| Compound | Symmetry | Method | Result |
|---|---|---|---|
| Fr2Te | Fm-3m | r2SCAN+rVV10 | first-neighbor distance r(Fr–Te) 3.90 Å |
| K4LaPu3O12 | I4/mmm | r2SCAN | first-neighbor distance r(Pu–O) 1.96 Å; first-neighbor distance r(La–O) 2.34 Å; first-neighbor distance r(K–O) 3.06 Å |
| InRu6La12 | Im-3 | r2SCAN | first-neighbor distance r(La–Ru) 2.61 Å; first-neighbor distance r(La–In) 3.82 Å |
| C11H12F2N4O3 | P2_1 | r2SCAN+rVV10 | first-neighbor distance r(H–O) 0.99 Å; first-neighbor distance r(H–N) 1.01 Å; first-neighbor distance r(C–H) 1.08 Å; first-neighbor distance r(C–N) 1.32 Å; first-neighbor distance r(C–F) 1.34 Å; C–C nearest-neighbor distance 1.36 Å |
| C11H14N2O5 | P-1 | r2SCAN+rVV10 | first-neighbor distance r(H–N) 1.01 Å; first-neighbor distance r(C–H) 1.08 Å; first-neighbor distance r(C–O) 1.22 Å; first-neighbor distance r(O–N) 1.23 Å; C–C nearest-neighbor distance 1.37 Å |
| La2PbI2 | P-3m1 | r2SCAN+rVV10 | first-neighbor distance r(Pb–La) 3.24 Å; first-neighbor distance r(La–I) 3.32 Å |
| CuYCaSi3 | Fmmm | r2SCAN | first-neighbor distance r(Cu–Si) 2.25 Å; first-neighbor distance r(Y–Si) 3.09 Å; first-neighbor distance r(Ca–Si) 3.13 Å |
| RhAu2Zn4 | I4/mmm | r2SCAN | first-neighbor distance r(Rh–Zn) 2.53 Å; first-neighbor distance r(Au–Zn) 2.69 Å |